Computed values

InGaZnO4 (space group R3m), +1.5% biaxial strain in the (10-10) plane, other dimensions held
functional: mBJ
hole effective mass (harmonic mean over directions): 1.801 m_0

C2H8ClN5O (space group P-1), uniaxial strain ε = -4.5% along [001]
functional: DFT (LDA)
remark: doubtful
hole effective mass (harmonic mean over directions): 5.211 m_0

Ag1 Cu1 In2 S3 Te1 (space group Cm)
functional: DFT (r2SCAN)
remark: doubtful: the gap is so narrow that the bands may be inverted
hole effective mass (harmonic mean over directions): 0.170 m_0

Ag2Zn2AlGaSe6 (space group P1)
functional: DFT (PBEsol)
remark: doubtful: the gap is so narrow that the bands may be inverted
hole effective mass (harmonic mean over directions): 0.819 m_0

Ca2BiInS5 (calcium bismuth indium sulfide) (space group Cmc2_1), under 4 GPa
functional: N12
hole effective mass (harmonic mean over directions): 0.660 m_0

Cs2SeS2 (space group Cmc21), -1% uniaxial strain along [001]
functional: DFT (PBEsol)
hole effective mass (harmonic mean over directions): 2.211 m_0
strain-induced change in total energy: 0.236 meV/atom
uniaxial stress (tension positive): -0.190 GPa

Ag4 O4 S4 Sb1 Y3 (space group I4mm)
functional: DFT (r2SCAN)
remark: doubtful
hole effective mass (harmonic mean over directions): 1.905 m_0

CsRbPdSi2 (cesium rubidium palladium silicide) (space group P3m1)
functional: DFT (LDA)
hole effective mass (harmonic mean over directions): 0.632 m_0
G_H: 8.77 GPa
Young's modulus (Voigt–Reuss–Hill average): 23.24 GPa
elastic stiffness c11: 20.94 GPa
elastic stiffness c12: 12.62 GPa